## initially bare Cu(111), then modified (added F: 6.1 per nm²), recoil ejection of Cu from the surface, kick along the outward normal to the Cu atom, which has 9 Cu-Cu and 1 Cu-F bonds to the surface and lies 1.44 Å below the highest atom, 0.66 nm² cell at 0 K, one trajectory after a recoil of 5.739 eV
r²SCAN molecular dynamics results
remark: may be off, as the trajectory didn't conserve energy well
atomic-sphere magnetic moment of the Cu at t = 14.01 fs: 0.00 μ_B
atomic-sphere magnetic moment of the Cu at t = 25.89 fs: 0.00 μ_B
atomic-sphere magnetic moment of the Cu at t = 41.42 fs: 0.00 μ_B
atomic-sphere magnetic moment of the Cu at t = 58.59 fs: 0.00 μ_B
atomic-sphere magnetic moment of the Cu at t = 74.61 fs: 0.00 μ_B
atomic-sphere magnetic moment of the Cu at t = 97.49 fs: 0.16 μ_B